First-principles data

Calculations on the point defect N_{O} in m-hafnium oxide (3-fold Hf-coordinated O site, mean distance 2.08 Å, total magnetic moment 1 μB for q = 0 and 0 μB for q = -1, metastable configuration for q = -1) with HSE (remark: one charge is never the lowest (negative U)) yield a generalized coordinate change ΔQ, charge states 0/-1 of 2.81 amu^½ Å and a peak atomic displacement for the 0/-1 charge-state pair of 0.13 Å.

Calculations on the point defect Na_{Ga} in gallium nitride (GaN) (total magnetic moment 2 μB for q = 0 and 1 μB for q = -1) with DD-r2SCAN yield a generalized coordinate change ΔQ, charge states 0/-1 of 1.74 amu^½ Å and a peak atomic displacement for the 0/-1 charge-state pair of 0.11 Å.

Calculations on the Zn_{Si}–Niᵢ center in silicon (Si) (total magnetic moment 2 μB for q = 0 and 1 μB for q = -1) with HSE (remark: the spin is unsure) yield a generalized coordinate change ΔQ, charge states 0/-1 of 1.81 amu^½ Å and a peak atomic displacement for the 0/-1 charge-state pair of 0.15 Å.

Calculations on the point defect Rh_{Si} in β-silicon nitride (total magnetic moment 1 μB for q = -4 and 0 μB for q = -5) with DD-r2SCAN (remark: an unsure charge correction) yield a generalized coordinate change ΔQ, charge states -4/-5 of 2.24 amu^½ Å and a peak atomic displacement for the -4/-5 charge-state pair of 0.19 Å.

Calculations on the Mg_{Si}–Hᵢ center in alpha-quartz silica in P3₂21 (total spin moment of 0 μB in the +1 charge state and 1 μB in the 0 charge state, with a metastable structure in the +1 charge state) with HISS (remark: it has rearranged away from the named sites) yield a generalized coordinate change ΔQ, charge states +1/0 of 11.36 amu^½ Å and a peak atomic displacement for the +1/0 charge-state pair of 1.24 Å.

Calculations on Ta on Si's site in 4H-SiC in P63mc (on the quasi-cubic site of Si, net spin 0 μB at charge +1 and 1 μB at charge 0) with HSE yield a generalized coordinate change ΔQ, charge states +1/0 of 1.65 amu^½ Å and a peak atomic displacement for the +1/0 charge-state pair of 0.11 Å.